Calculated properties

r²SCAN run on GaVO₄ [Cmcm, No. 63] finished: constant-volume specific heat (Cv, 298 K) = 0.579 J/(g K)
r²SCAN run on Ba2CaSi4B2O14 [I-42m] finished: constant-volume specific heat (Cv, 298 K) = 0.533 J/(g K)
r²SCAN run on Ga₂SeS₂ [Imm2, No. 44] finished: constant-volume specific heat (Cv, 298 K) = 0.400 J/(g K)
r2SCAN+U run on Y₂Ni₂O₇ [Fd-3m, No. 227] finished: constant-volume specific heat (Cv, 298 K) = 0.495 J/(g K)
r2SCAN+U+rVV10 run on CdMn₃Br₈ [R-3m, No. 166] finished: constant-volume specific heat (Cv, 298 K) = 0.317 J/(g K)
r²SCAN run on KSn4(PO4)3 [R3c] finished: constant-volume specific heat (Cv, 298 K) = 0.440 J/(g K)
r2SCAN+U run on BaMnO₃ [P6₃cm, No. 185] finished: constant-volume specific heat (Cv, 298 K) = 0.402 J/(g K)
r²SCAN run on Ba3PtAl10O20 [C2/m] finished: constant-volume specific heat (Cv, 298 K) = 0.486 J/(g K)
r²SCAN run on KAu(IO₃)₄ [P1, No. 1] finished: constant-volume specific heat (Cv, 298 K) = 0.374 J/(g K)
r²SCAN run on CuSnF₆ [P-1, No. 2] finished: constant-volume specific heat (Cv, 298 K) = 0.563 J/(g K)
r2SCAN+rVV10 run on beta-KBiS₂ finished: constant-volume specific heat (Cv, 298 K) = 0.305 J/(g K)
r²SCAN run on RbK(NO₃)₂ [C2/c, No. 15] finished: constant-volume specific heat (Cv, 298 K) = 0.678 J/(g K)